First-principles data

compound	space group	theory	result
B6 Ba3 F2 O11	P2₁, #4	r²SCAN	NLO coefficient d_powder 0.92 pm/V; maximum SHG coefficient d for parallel pump and harmonic polarizations 1.36 pm/V; Miller δ 0.170 pm/V
genthelvite (Zn₄Be₃Si₃O₁₂S)	-	r²SCAN	NLO coefficient d_powder 0.17 pm/V; maximum SHG coefficient d for parallel pump and harmonic polarizations 0.23 pm/V; index of refraction 1.751; Miller δ 0.019 pm/V